orthorhombic SrAg2HfF8 in Pmmm, #47 by DFT-r2SCAN → average electron effective mass 0.59 mₑ
tetragonal SnS2 in I-42d, #122 by r²SCAN+rVV10 → DOS effective mass md* of the conduction band 0.33 mₑ, effective density of states at the conduction band edge at room temperature 4.7e+18 per cm³, CB1–CB2 separation 1.01 eV, hole effective mass mh* 1.3 mₑ, hole density-of-states effective mass 1.6 mₑ, effective DOS Nv (T = 300 K) 5e+19 per cm³